compound & symmetry & system & functional & result \\
\hline
YbHOSe & P21/m & - & DFT (r2SCAN) & Debye temperature (elastic) 284.1 K \\
GaBiTa2O8 & Cm & on the lattice of InGaTa2O8 & HSE06+BSE & binding energy of the lowest Q = 0 exciton 0.628 eV; energy of the lowest optically active exciton 3.546 eV; RI at 589 nm (incl. excitons) 2.304 \\
FeNiZn$_4$Cd$_2$ & No. 123 & - & MACE-MPA-0 (machine-learned potential) & single-crystal elastic constant C44 48.31 GPa; Poisson's ratio (Voigt–Reuss–Hill average) 0.331; isotropic aggregate V$_P$ 4.209 km/s; transverse acoustic velocity v$_T$ in polycrystalline form 2.115 km/s; Debye temperature (elastic) 285.9 K \\
α-niobium dioxide & No. 88 & - & PBEsol+DMFT & long-time d-shell moment in the paramagnet (maximum over sites) 0.046 μB; largest instantaneous d-shell magnetic moment 1.397 μB \\
Li3NpO4 & Fmmm & - & hybrid DFT (HSE06) & maximum site-projected spin moment 1.734 μB \\
GaAl$_4$N$_2$P$_3$ & No. 119 & - & r²SCAN+D4 & cell volume per atom 15.6 Å³ per atom \\
CaInSn & P63/mmc & at 0.5 GPa & DFT (PBEsol) & calculated band-gap energy 0.00 eV \\
Pt$_3$AuPd$_2$Cu$_6$ & No. 107 & (100) biaxial strain, ε = +1.5% & PET-OMat-S (machine-learned potential) & strain energy 3.405 meV atom⁻¹; mean biaxial stress (tension positive) 2.490 GPa \\